First-principles data

Compound	Case	Method	Remark	Result
α-cristobalite SiO$_{2}$(101) slab bearing 4.9 single silanols (≡Si-OH) per square nanometer of surface	band of the torsion of OH bonded to Si (mixed with the torsion of OH bonded to B; one mode per cell) at the reacting site before the step B-O-H* + HfCl4 → B-O-HfCl3* + HCl (earlier: BCl3 binds at O-H and loses Cl as HCl, then H2O replaces the grafted group's Cl with OH, releasing HCl (twice)), 1.6 nm² cell	rev-vdW-DF2	not checked against measurements	infrared intensity (per cell, field normal to the surface) 0.1 km/mol
otherwise H-covered Si(001)-2×1	band of the wag of NH2 bonded to Ge (mixed with the Ge-N stretch of NH2 bonded to Ge; one mode per cell) at the reacting site after the step NH3(g) → NH2* + H* (at the two atoms of one dimer (bare Ge and bare Ge)), 2.4 nm² cell	PBEsol	not checked against measurements; the product may have lower forms; rough, from few k-points	infrared intensity (per cell, summed over both in-plane directions) 54 km/mol